First-principles data

Task: estimate the PBE0-D3(BJ)/SMD//B3LYP-D4 result for the aqueous oxidation of the Si-Si bond of SiH(OH)2-SiH3 (a cluster model of silicon) by H2O2 (3 further explicit waters, etchant at 1 mol/L, multistep oxidation) (remark: this method missed its lab check).
Answer: Gibbs energy of the reactant complex relative to the separated reactants (25 °C) 12.8 kJ/mol, Gibbs energy of the first transition state relative to the separated reactants (Si-O forms and 3 H transfers, 25 °C) 68.9 kJ/mol, Gibbs energy of the intermediate relative to the separated reactants (adduct, 25 °C) 42.1 kJ/mol, Gibbs energy of the second transition state relative to the separated reactants (Si-O forms, Si-Si breaks, O-O breaks and 2 H transfers, 25 °C) 81.4 kJ/mol and Gibbs energy of the product complex relative to the separated reactants (25 °C) -517.8 kJ/mol

Q: What does harmonic transition-state theory on rev-vdW-DF2 give for TiCl₄* → TiCl₃* + Cl* on the Si/Ti-terminated C54-TiSi₂(131) surface (lattice parameters a < b < c) (remark: this method missed its lab check on barriers; the saddle has no imaginary mode on a rigid slab; it probably has a faster way to split)?
A: The log10 of the forward rate constant in s⁻¹ (200 °C) is 11.3, the log10 of the forward rate constant in s⁻¹ (300 °C) is 11.6, the log10 of the forward rate constant in s⁻¹ (400 °C) is 11.7, the log10 of the backward rate constant in s⁻¹ (300 °C, per site at unit coverages) is 1.8 and the log10 of the reaction probability per collision from the gas (300 °C) is 0.0.

Q: What does PBEsol on HSE06 geometries give for Zn on Ga's site in beta-Ga2O3 (space group C2/m) (charge 0, spin 1/2, on the Ga site with 4 O at a mean 1.84 Å, about Cs symmetry, nucleus: Zn with 4 O at 1.89 to 2.02 Å, part of the defect, 2.02 Å from the atom with the most spin)?
A: The quadrupole coupling eQVzz/h of ⁶⁷Zn is 22.5 MHz and the net spin on the atom (in its Voronoi cell) is 0.041 electrons.

Q: What does DD-PBE0 on r2SCAN geometries give for an extra Zn atom in organosilicate glass (SiCOH) with one methyl group to three Si (charge +1, Fermi level at mid-gap, mean over cells' lowest sites) (remark: not checked against measurements; the glass is a bond-switching model)?
A: The solution energy (against a free Zn atom) is 0.47 eV.

Task: estimate the ωB97M-V//r2SCAN+rVV10 with a CCSD(T) cluster correction result for the etch step (*Si)2(*SiH)Si(OH) + HBr(g) → (*Si)2SiBr(OH) + *SiH2 (HBr breaking the Si-Si dimer bond) on Si(100)-(2×1), with one OH and one H on each dimer, and every OH on the same side of the row (1.18 nm² cell) (remark: r2SCAN+rVV10 missed its lab check on barriers).
Answer: activation barrier (from the adsorbed state) 1.18 eV, transition-state energy (relative to the separated reactants) 0.80 eV and reverse barrier 1.89 eV

Task: estimate the HSE06 result for an interstitial Pt atom in 4H-silicon carbide (net magnetization 1 μB (q = -1), 0 μB (q = -2)) (remark: such energies were too low in their lab check).
Answer: vertical photoionization energy (electron release from charge -2) 0.67 eV and vertical emission energy if radiative (hole capture at charge -2) 2.47 eV

Task: estimate the rev-vdW-DF2 on r2SCAN+rVV10 geometries result for one CO molecule in a-Si:H with C_H = 10 at.% (simulation cell: H₁₂Si₁₀₈) (lowest-energy solute site in one amorphous cell, centred 2.34 Å from the nearest atom of the solute-free host, minimum solute–host separation r(C–H) = 2.35 Å) (remark: not checked against measurements; a learned potential made the glass; for the intact gas, which may also react with the glass).
Answer: solution energy (from the free gas, negative if bound) 0.00 eV

Task: estimate the HSE06 on r2SCAN+rVV10 geometries result for monolayer GeSe in the SnS structure (at -2% strain along the zigzag axis with the other axis held, uniform polarization reversal at fixed lattice) (remark: not checked against measurements; not at this method's own saddle).
Answer: switching barrier 380.97 meV per 4-atom cell

Task: estimate the r2SCAN result for face-centered cubic lead (crystal structure from r2SCAN).
Answer: product ρλ of resistivity and mean free path (constant mean free path) 8.18 ×10⁻¹⁶ Ω m²

Task: estimate the r2SCAN result for the (213) twin boundary in MoSi₂ with the C11b structure.
Answer: radius of the largest interstitial hole, to the nearest nucleus 1.91 Å

Task: estimate the r2SCAN on r2SCAN+rVV10 geometries result for a surface Al atom (bonded to F and 4 O, and to O of the adsorbate; 1.7 Å below the adsorbate-free surface's top heavy atom) beside intact adsorbed H2O on amorphous Al₂O₃ with a surface fluorine density of 7.2 nm⁻² (adsorbate coverage of 0.90 per nm²) (remark: one small patch, and a learned potential made the glass; the surface is metastable, as it has a lower form; a bond of the surface opens).
Answer: Bader charge of Al (ground state) 2.53 e and Bader charge of Al (with the core hole, counting its charge) 2.99 e

Task: estimate the HSE06 on r2SCAN geometries result for an In atom (bonded to 5 O; to 6 O without the defect; 3.76 Å from the defect) at interstitial H (charge +1; as a hydroxyl; nearest metals Ga at 2.4 Å, In at 2.6 Å, Ga at 2.8 Å, Ga at 2.9 Å and Zn at 3.0 Å) in amorphous InGaZnO4 (remark: such values missed their lab check, which had only other elements; a learned potential made the glass; includes a lasting rearrangement of the glass).
Answer: quadrupole coupling C_Q of ¹¹⁵In 156 MHz

Task: estimate the RPBE result for Pd segregated at the Σ9 (114)[11̄0] symmetric tilt grain boundary in bcc Mo (areal solute density 1/0.84 nm⁻²) (remark: only its sign in r2SCAN was checked against measurements).
Answer: Rice-Wang change in the work of separation per solute atom (negative if embrittling) (solute left where the cleavage finds it) -0.91 eV

Q: What does rev-vdW-DF2 give for the reaction Al(hfac)(CH3)* → Al(CH3)* + hfac* on Al-terminated θ-CuAl2(001) (hfac: hexafluoroacetylacetonate) (remark: this method puts whole depositions too far uphill; the surface itself rearranges)?
A: The reaction energy (each species adsorbed separately) is 0.45 eV.

Task: estimate the PBEsol on rescaled r2SCAN geometries result for O trapped at a vacancy in rhodium (Rh) (space group Fm3̄m) (vacancies in thermal equilibrium, H₂O and H₂ partial pressures of 1 bar each, neglecting compound formation) (remark: not checked against measurements).
Answer: log10 of the solubility in O atoms per host atom (100 °C) -56.3, log10 of the solubility in O atoms per host atom (400 °C) -31.7 and log10 of the solubility in O atoms per host atom (800 °C) -20.2

Task: estimate the r2SCAN result for silicon dangling bond with two N neighbors and one O neighbor, near the interface between Si(001) and Si₂N₂O (3.5 Å into the amorphous Si2N2O from interface 1, total charge 0, reaction: Si• + H2 → Si-H + H) (remark: one path at one site in one model; not checked against measurements).
Answer: forward barrier 0.24 eV, reverse barrier 0.08 eV and reaction energy (final less initial state) 0.16 eV

Q: What does PBEsol give for intergranular diffusion of As along the Σ5 (310)[001] symmetrical tilt boundary in fcc Cu (remark: the same calculation in r2SCAN missed its lab check)?
A: The migration barrier of the pair of substitutional As and a vacancy on Cu sites (along [001]) is 0.69 eV, the migration barrier of the pair of substitutional As and a vacancy on Cu sites (along [1-30]) is 0.92 eV, the migration barrier of the As interstitial or interstitialcy (along [001]) is 0.52 eV and the migration barrier of the As interstitial or interstitialcy (along [1-30]) is 0.87 eV.

Task: estimate the r2SCAN+rVV10 result for a C atom (in C3H9Si; bonded to 3 H and Si; C-Si 1.87 Å) of reacted SiMe3Cl (split into C3H9Si (on O) and Cl (on Hf)) on fluorinated monoclinic HfO2(001), with 7.6 bridging F per nm² (coverage 0.95 per nm²) (remark: one of several forms of this termination; the surface is metastable, as it has a lower form; other products may be lower).
Answer: shortest bond length C-H 1.09 Å, longest bond length C-H 1.10 Å and height above the adsorbate-free surface's top heavy atom 1.5 Å

Q: What does r2SCAN-D4//ωB97X-D3(BJ) give for the gas-phase dissociative electron attachment e⁻ + ZrCl3(acac) → ZrCl3 + acac⁻ (acac: acetylacetonato) (remark: not checked against measurements)?
A: The thermochemical threshold energy at 0 K is 2.40 eV.

Q: What does transition-state theory on rev-vdW-DF2//r2SCAN+rVV10 give for the reaction HfCl4 → HfCl3* + Cl* at a full inhibitor layer of butylamine (bound by BuNH2 → C4H10N* + ½ H2; 6.1 per nm²), less one molecule per cell, on bare W(110) (1.48 nm² cell, gas at 10 Pa) (remark: not checked against measurements; from a constrained structure, not a true saddle; the inhibitors move aside, over an unknown barrier; the product can fall back, so it assumes a further step that takes 1 s; the top may be a constrained point on the way into the layer; with estimated vibrations)?
A: The log10 of the net rate per site in s⁻¹, ignoring competing reactions (150 °C) is -23.7, the log10 of the net rate per site in s⁻¹, ignoring competing reactions (250 °C) is -19.6 and the log10 of the net rate per site in s⁻¹, ignoring competing reactions (350 °C) is -18.4.

Task: estimate the r2SCAN+rVV10 result for an adsorbed bismuth cluster of 3 atoms on single-layer WSe₂ (energetically preferred 3D or upright adsorption geometry).
Answer: shortest Bi-Bi distance within the cluster 2.86 Å, shortest distance to a surface Se atom 3.68 Å, net Bader charge on the cluster 0.08 e, net Hirshfeld spin moment on the cluster 1.0 μB and adhesion energy against the free cluster frozen in this shape (positive if bound) 0.46 eV

Task: estimate the ωB97M-V//ωB97X-D3(BJ) result for the gas-phase ion-pair formation e⁻ + InMe(tBu) → InMe⁻ + tBu⁺ + e⁻ (remark: not checked against measurements).
Answer: thermochemical threshold energy at 0 K 7.16 eV

Task: estimate the r2SCAN + transition-state theory with r2SCAN vibrations result for dihafnium silicide (Hf₂Si) (space group I4/mcm) (ideal stoichiometry) (remark: this method missed its lab check on diffusion in compounds; a lower path may exist).
Answer: Arrhenius activation energy at 300 °C of the net-transport (not tracer) diffusivity of whole formula units (along c) 5.98 eV, log10 of the net-transport (not tracer) diffusivity of whole formula units in cm²/s at 100 °C (along c) -81.1, log10 of the net-transport (not tracer) diffusivity of whole formula units in cm²/s at 300 °C (along c) -52.9, log10 of the net-transport (not tracer) diffusivity of whole formula units in cm²/s at 400 °C (along c) -45.0, prefactor of the net-transport (not tracer) diffusivity of whole formula units (along c) 0.5 cm²/s and activation volume of the net-transport (not tracer) diffusivity of whole formula units (along c) 1.19 atomic volumes

Q: What does r2SCAN+rVV10 give for the etch step (*N)2(*NH)SiF + CHF3(g) → (*N)2SiF2 + *NH(CHF2) (CHF3 breaking the Si-N back bond (to *NH)) on β-Si3N4(0001) with 6.0 NH2 and 6.0 NH per nm² (1.50 nm² cell)?
A: The zero-point correction to the activation barrier (from the adsorbed state) is -0.04 eV, the zero-point correction to the transition-state energy (relative to the separated reactants) is -0.01 eV, the zero-point correction to the adsorption energy before reaction is 0.03 eV and the zero-point correction to the reaction energy (from the separated reactants to the product) is 0.01 eV.

Q: What does PBEsol on HSE06 geometries give for a W substitutional on Ti in rutile titanium dioxide (space group P4₂/mnm) (charge +1, spin 1/2, about D2h symmetry, nucleus: O with 3 Ti at 1.94 to 1.97 Å, 4.62 Å from the atom with the most spin, mean of 4 alike) (remark: the sign means little, as η is near 1)?
A: The quadrupole coupling eQVzz/h of ¹⁷O is 0.94 MHz.

Task: estimate the r2SCAN result for interstitial C at the asymmetric 86° grain boundary (8 -9 1 5)/(4 -3 -1 -15) in hcp Ru (site ranked 53 of 84 from the most stable by a learned potential, 0.97 solute atoms per nm²).
Answer: shortest C-Ru distance 1.95 Å, Bader charge of the C solute -0.89 e and Voronoi volume of the C solute 8.3 Å³

Q: What does rev-vdW-DF2 give for HCHO/TiN(100), clean surface (associative (non-dissociative) adsorption at 0.86 nm⁻²)?
A: The shortest bond from adsorbate O to surface Ti is 1.83 Å.

Q: What does r2SCAN give for an In atom (bonded to 5 O; 3.54 Å from the defect) at an O vacancy holding one H (charge -1; as H on metal; the missing O was bonded to 1 In and 2 Ga; nearest metals Ga at 1.5 Å, Ga at 1.7 Å, In at 2.7 Å, Zn at 3.1 Å and In at 3.5 Å) in a-InGaZnO (In:Ga:Zn = 1:3:2) (remark: such values missed their lab check, which had only other elements; a learned potential made the glass; metals trap two of the electrons, and in HSE06 such forms are almost never as stable as charge +1)?
A: The quadrupole coupling C_Q of ¹¹⁵In is -212 MHz and the field-gradient asymmetry η is 0.84.

Task: estimate the HSE06 ΔSCF on r2SCAN geometries result for an O atom (neighbours In at 1.99 Å (which has 4 O), In at 2.05 Å (5 O), In at 2.13 Å (6 O); 2.01 Å from the defect) at an O vacancy (charge +2; the missing O was bonded to 3 In; nearest metals In at 2.2 Å, In at 2.3 Å, In at 2.3 Å, In at 3.6 Å and In at 3.6 Å) in amorphous indium-gallium oxide (3:1 In:Ga) (remark: not checked against measurements; a learned potential made the glass; without the cell's charged background, about 0.2 eV higher per unit of positive charge).
Answer: core-level O 1s binding-energy shift (relative to its element's mean in the defect-free film) 0.25 eV

Q: What does r2SCAN give for Si at an Cu site in a-Cu₅₀Ta₅₀ (mean across local environments, one per site) (remark: a learned potential made the glass)?
A: The Bader charge of Si is -0.73 e, the Bader volume of Si is 15.1 Å³, the magnetic moment of Si is 0.0 μB and the distance from Si to its nearest atom is 2.34 Å.

Q: What does r2SCAN+rVV10 give for wurtzite GaN co-doped with Ca (4.17% of cation sites) and Ti (4.17% of cation sites) (stress-free, Ga₄₄Ca₂Ti₂N₄₈ SQS supercell, one configuration) (remark: not checked against measurements)?
A: The longitudinal sound speed along c at open circuit is 7.86 km/s.

Q: What does PBEsol give for O-deficient, Sc-doped monoclinic HfO₂ (P21/c), 6.25% of cation sites holding Sc and 1.56% of O sites empty for charge neutrality (polar-phase (001) in-plane lattice, ε_∥ = +3%, this phase in its lowest-energy epitaxial orientation, single quasirandom Hf₃₀Sc₂O₆₃ supercell) (remark: not checked against measurements)?
A: The calculated band gap (counting any defect levels) is 3.7 eV.